MoP in P-6m2, interstitial N, most stable site, N next to 1 P and 3 Mo, host P displaced off the lattice sites, N taken from NH3 with release of H2 | r²SCAN (remark: not checked against measurements) | solution energy (without zero-point energy) 3.48 eV | solution energy (with zero-point energy) 3.09 eV
AuAl2 in Fm-3m, Ru_Au | RPBE on r²SCAN geometries (remark: not checked against measurements) | solution energy (against bulk Ru and bulk Au) 0.03 eV
V2N in P-31m, interstitial B, most stable site, B taken from α-rhombohedral B | RPBE on rescaled r²SCAN geometries (remark: not checked against measurements; the lowest interstitial has a host atom off its site, which may take a high barrier to reach; in the undisturbed crystal it would dissolve less, bind to vacancies more strongly and perhaps move faster) | solution energy (without zero-point energy) 0.62 eV
IrAl in Pm-3m, Na_Al | RPBE on r²SCAN geometries (remark: not checked against measurements; may not be converged with the cell's size) | solution energy (against bulk Na and bulk Al) 2.05 eV
Mo3Si in Pm-3n, Ir_i | RPBE on r²SCAN geometries (remark: not checked against measurements) | solution energy (against bulk Ir) 5.28 eV
MoC in P-6m2, Pt_Mo | RPBE on r²SCAN geometries (remark: not checked against measurements) | solution energy (against bulk Pt and bulk Mo) 2.75 eV
NbSi2 in P6222, Cr_Si, rich limits from the elemental reference phases or the onset of spontaneous vacancy formation, neglecting secondary compound phases | r²SCAN (remark: not checked against measurements) | solution energy (Nb-rich, Cr from bulk Cr) 1.05 eV | solution energy (Si-rich, Cr from bulk Cr) 1.86 eV
non-crystalline GeS2, one CO2 molecule, site of lowest insertion energy in one supercell, nearest atom of the unperturbed glass 3.4 Å from its center, tightest contact O–S 3.19 Å | rev-vdW-DF2 on r²SCAN+rVV10 geometries (remark: not checked against measurements; a learned potential made the glass) | solution energy (from the free gas, negative if bound) -0.37 eV
Nb4N3 in I4/mmm, Sn_N, lowest-energy inequivalent site | PBEsol on r²SCAN geometries (remark: not checked against measurements) | solution energy (against bulk Sn and N2) 9.91 eV
Nb2N in P-31m, In_N, lowest of the nonequivalent sites, elemental-reference or zero-vacancy-energy bounds for the rich limits, equilibrium with other compounds disregarded | optB86b-vdW on r²SCAN geometries (remark: not checked against measurements) | solution energy (Nb-rich, In from bulk In) 6.38 eV | solution energy (N-rich, In from bulk In) 9.53 eV
ZrSi2 in Cmcm, bound C–vacancy pair, with the vacancy on the Zr site,, C coordinated by 3 Si and 1 Zr, vacancy formation energy included, C referenced to diamond and removed Zr to elemental Zr | RPBE on rescaled r²SCAN geometries (remark: not checked against measurements) | solution energy (without zero-point energy) 4.83 eV
non-crystalline Hf2Si2O5N2, one He atom, site of lowest insertion energy in one supercell, nearest atom of the unperturbed glass 2.97 Å from its center, tightest contact He–O 2.98 Å | r²SCAN+rVV10 (remark: not checked against measurements; a learned potential made the glass) | solution energy (from the free gas, negative if bound) -0.05 eV | zero-point correction to the solution energy 0.02 eV
interstitially incorporated Sn in amorphous LaAlO3, q = +2, midgap Fermi level, mean over the most stable site in each supercell | r²SCAN (remark: not checked against measurements; a learned potential made the glass) | solution energy (against bulk Sn) 0.81 eV | solution energy (against a free Sn atom) -2.31 eV
interstitially incorporated Ag in amorphous LaAlO3, q = -1, midgap Fermi level, mean over the most stable site in each supercell | r²SCAN+rVV10 on r²SCAN geometries (remark: not checked against measurements; a learned potential made the glass) | solution energy (against bulk Ag) 3.20 eV | solution energy (against a free Ag atom) 0.03 eV
interstitial Ga in a-SiCN:H with 21 at.% H, q = +2, midgap Fermi level, mean over the most stable site in each supercell | r²SCAN+rVV10 on r²SCAN geometries (remark: not checked against measurements; the glass is a bond-switching model; the guest binds to a flaw of the glass in some cells; the glass settled further in some cells) | solution energy (against bulk Ga) 1.66 eV | solution energy (against a free Ga atom) -1.37 eV
interstitially incorporated Ru in amorphous ZrSiO4, q = -1, midgap Fermi level, mean over the most stable site in each supercell | HSE06 on r²SCAN geometries (remark: not checked against measurements; a learned potential made the glass) | solution energy (against a free Ru atom) -0.57 eV
NbAl3 in I4/mmm, bound P–vacancy pair, with the vacancy on the Al site,, lowest-energy Al site, P coordinated by 8 Al and 4 Nb, vacancy formation energy included, P referenced to P2 gas and Al to the pure element | r²SCAN+rVV10 on rescaled r²SCAN geometries (remark: not checked against measurements) | solution energy (without zero-point energy) -0.42 eV | solution energy (with zero-point energy from r2SCAN) -0.40 eV
Ti2N in P42/mnm, bound Cl–vacancy pair, with the vacancy on the N site,, vacancy creation plus Cl insertion beside 6 Ti, HCl dissociating to supply Cl and give off H2, removed N at the pure element's chemical potential | r²SCAN+rVV10 on rescaled r²SCAN geometries (remark: not checked against measurements) | solution energy (without zero-point energy) 5.10 eV | solution energy (with zero-point energy from r2SCAN) 5.13 eV
NbC in Fm-3m, Cl trapped at a vacancy of Nb, Cl next to 5 Nb and 9 C, host C displaced off the lattice sites, including the vacancy's formation, Cl taken from Cl2 gas, removed Nb referred to the pure element | PBEsol on rescaled r²SCAN geometries (remark: not checked against measurements; the defect's cell may have distorted, which slightly raises its energy) | solution energy (without zero-point energy) 6.21 eV | solution energy (with zero-point energy from r2SCAN) 6.25 eV
SiO2 (amorphous, Si:OH = 6:1, model formula Si36O75H6), one NO molecule, site of lowest insertion energy in one supercell, nearest atom of the unperturbed glass 3 Å from its center, tightest contact N–O 3.00 Å | r²SCAN on r²SCAN+rVV10 geometries (remark: not checked against measurements; the glass is a bond-switching model; the search can miss sites where the gas takes an electron or reacts) | solution energy (from the free gas, negative if bound) -0.12 eV
interstitial Mn in organosilicate glass (SiCOH) with a CH3/Si ratio of 2/3, q = +1, midgap Fermi level, mean over the most stable site in each supercell | PBEsol on r²SCAN geometries (remark: not checked against measurements; the glass is a bond-switching model; this method may prefer other sites) | solution energy (against bulk Mn) 3.51 eV | solution energy (against a free Mn atom) -1.04 eV
one Sc atom dissolved in the fluorosilicate dielectric (SiOF) with 7% F, q = +3, midgap Fermi level, mean over the most stable site in each supercell | HSE06 on r²SCAN geometries (remark: not checked against measurements; the glass is a bond-switching model) | solution energy (against a free Sc atom) -2.30 eV
NbN in P-6m2, Ti_i | PBEsol on r²SCAN geometries (remark: not checked against measurements) | solution energy (against bulk Ti) 9.51 eV
IrSi in Pnma, Au_i | RPBE on r²SCAN geometries (remark: not checked against measurements; it pushes an atom of Ir off its site) | solution energy (against bulk Au) 2.52 eV